Q: What does B2GP-PLYP-D3(BJ)//ωB97X-D3(BJ) give for the gas-phase dissociative electron attachment e⁻ + WOCl4(PMe3) → WOCl3(PMe3) + Cl⁻ (remark: not checked against measurements)?
A: The reaction threshold energy from thermochemistry at 0 K is -1.12 eV.

Task: estimate the transition-state theory on r2SCAN+rVV10 result for the reaction PhSH → SPh* + H* (by S-H scission; PhSH = benzenethiol) on clean (0001) surface of ruthenium (1.01 nm² supercell, gas pressure 10 Pa) (remark: this method missed its lab check on sticking probabilities; the saddle may be that of another motion).
Answer: base-10 logarithm of the per-site net rate in s⁻¹ at 150 °C, assuming no competing reactions 4.4, base-10 logarithm of the per-site net rate in s⁻¹ at 250 °C, assuming no competing reactions 4.3, base-10 logarithm of the per-site net rate in s⁻¹ at 350 °C, assuming no competing reactions 4.3 and base-10 logarithm of the per-site net rate in s⁻¹ at 450 °C, assuming no competing reactions 4.3

Q: What does r2SCAN+rVV10 give for a free-standing (101) slab of polar orthorhombic (Pca21) HfO2 with 8 cation layers (polar axis ∥ c, HCl coverage of 3 per 36 Å² cell on each face, face signs from as-cut P) (remark: not checked against measurements; the film left that phase as it relaxed, and what it became depends on the search)?
A: The mean QTAIM charge of the cations in cation plane 7 from the surface at the positive end of the polarization is 2.68 e and the mean QTAIM charge of the cations in cation plane 8 from the surface at the positive end of the polarization is 2.61 e.

Q: What does r2SCAN+rVV10 give for tetragonal HfO2 (P42/nmc) with cation sites 3.12% occupied by Si and O sites 1.56% vacant, uncompensated (zero stress, one Hf31SiO63 special quasirandom structure (SQS)) (remark: this method missed its lab check; the cell is held, and may deform if free; linear only in small fields; functionals disagree widely)?
A: The ε_r^S (static, mean) is 61.5, the lowest principal static κ at fixed strain is 19.3, the intermediate principal low-frequency dielectric constant at constant strain, ionic plus electronic is 76.0 and the largest principal static ε_r at constant strain is 89.1.

Q: What does r2SCAN meta-GGA give for a Si dangling bond (backed by one Ge, one O and one Si) near the interface of HfO2/SiO2 on Si0.75Ge0.25(001) strained to Si (0.6 Å into the Si0.75Ge0.25 from interface 1, the upper (001) face of Si0.75Ge0.25 against SiO2, total charge 0, reaction: Si-H + H′2 → Si-H′ + HH′) (remark: one path at one site in one model; the same calculation in HSE06 missed its lab check)?
A: The ΔE_IS relative to a lone neutral passivated DB and H2 gas is 0.56 eV and the final-state energy relative to the isolated neutral passivated site and gas-phase H2 is 0.22 eV.

Q: What does r2SCAN ΔSCF on r2SCAN+rVV10 geometries give for a Cl atom (bonded to Al; accepting an H bond from O; one of 2 alike) of intact adsorbed AlMeCl2 on α-cristobalite SiO2(101) with 4.9 single silanols per nm² (coverage 0.61 per nm²) (remark: its lab check passed, but had no case like this)?
A: The Cl 2p3/2 BE (vs. E_vac of the adsorbate-free surface, one-point calibration to experiment) is 204.81 eV.

Task: estimate the LAK with a full core hole on r2SCAN geometries result for an O atom (of a hydroxyl; neighbours Zn at 2.13 Å (which has 4 O), In at 2.17 Å (5 O), In at 2.39 Å (5 O); H at 1.018 Å; 1.02 Å from the defect) at interstitial H (charge +1; as a hydroxyl; nearest metals In at 2.5 Å, Zn at 2.5 Å, In at 2.7 Å, In at 2.7 Å and Zn at 2.7 Å) in amorphous InGaZnO_x (In/Ga/Zn molar ratio 1/1/2) (broadened by 1 eV, energy scale aligned to the experimental peak of ZnO) (remark: such values missed their lab check; a learned potential made the glass).
Answer: photon energy at which the O K-edge absorption cross section first reaches 0.25 Mb 533.16 eV, center of mass of the O K-edge XAS spectrum between 528 and 548 eV 539.12 eV, O K-edge XAS peak position (1st of 3 peaks) 534.6 eV, O K-edge XAS peak position (peak 2 of 3) 539.3 eV and O K-edge absorption peak energy (3rd of 3 peaks) 546.2 eV

Q: What does DFT (PBEsol) give for H at the Σ11 (113)[1-10] symmetric tilt grain boundary in fcc Rh (1.19 solute atoms per nm²) (remark: the same calculation in r2SCAN missed its lab check)?
A: The ΔE_seg of the lowest-energy segregation site vs. the most stable bulk Rh site (negative = favourable) is -0.18 eV.

Task: estimate the r2SCAN on HSE06 geometries result for Fe_Si in beta-trisilicon tetranitride (P63/m, no. 176) (charge -2, spin 2, about Cs symmetry, nucleus: Fe with 4 N at 1.95 to 1.97 Å, part of the defect and with the most spin).
Answer: net unpaired spin inside the atomic Voronoi polyhedron 3.488 electrons

Q: What does r2SCAN meta-GGA give for an O atom (bonded to 2 In and 2 Zn; to 1 In and 2 Zn without the defect; 3.43 Å from the defect) at interstitial H (charge -1; as a hydroxyl; nearest metals Zn at 2.4 Å, Zn at 2.5 Å, Zn at 2.6 Å, In at 3.1 Å and Ga at 3.3 Å) in InGaZnO4 in a low-density amorphous state at 5.24 g/cm³ (remark: not checked against measurements; a learned potential made the glass; metals trap two of the electrons, and in HSE06 such forms are almost never as stable as charge +1; includes a lasting rearrangement of the glass; without the cell's charged background, about 0.2 eV higher per unit of positive charge; with the core hole its sign may differ)?
A: The initial-state O 1s core-level binding energy shift relative to the O average in the defect-free film is 0.14 eV and the initial-state O 1s core-level binding energy shift relative to the same atom in the defect-free structure is 0.71 eV.

Q: What does transition-state theory on PBEsol with r2SCAN+rVV10's prefactor give for a single Al adatom at a close-packed step of Mo(110) (remark: the same calculation in r2SCAN+rVV10 missed its lab check on barriers; the prefactor is assumed, and may be tenfold off)?
A: The interlayer mass-transport rate per path, exchange mechanism, downward, at 25 °C is 6.1e-06 s⁻¹, the interlayer mass-transport rate per path, exchange mechanism, downward, at 100 °C is 0.024 s⁻¹, the interlayer mass-transport rate per path, exchange mechanism, downward, at 250 °C is 290 s⁻¹ and the interlayer mass-transport rate per path, exchange mechanism, downward, at 400 °C is 54000 s⁻¹.

Q: What does transition-state theory on r2SCAN+rVV10 (no better than guessing on published processes) give for the initial uptake of HfI4 after the inhibitor acetylacetone (enol) (100 Pa; a full layer wherever it stays) on bare W(110) vs. amorphous Si3N4, NH2 and NH densities 4.3 and 4.3 nm⁻² (precursor pressure at the surface 10 Pa) (remark: this method missed its lab check on sticking probabilities; first steps on ideal surfaces, not a film's selectivity; one patch of a glass that a learned potential made; the limits are for a further step that takes 1 s or no time; the slab has a lower form; this approach missed its lab check on selectivity; uptake on Si3N4 may be too high)?
A: The lower bound on the uptake rate on W(110) relative to that on Si3N4 at 250 °C, as log10 is -16.7, the lower bound on the uptake rate on W(110) relative to that on Si3N4 at 350 °C, as log10 is -16.8, the upper limit of log10(R_W(110)/R_Si3N4) for uptake at 250 °C is -15.5 and the upper limit of log10(R_W(110)/R_Si3N4) for uptake at 350 °C is -13.9.